Crystal  Symmetry  Theory  Remark  Result
CsAlTe2  C2/c  DFT-r2SCAN  -  cell volume per atom 42 Å3/atom
BaScPdCd  R3m  DFT-HSE06  without LO-TO splitting  highest optical phonon frequency at Γ 213 cm^-1